cubic Ge1 O4 Sc2 (space group Fd-3m) / r2SCAN / formation enthalpy -2.92 eV atom⁻¹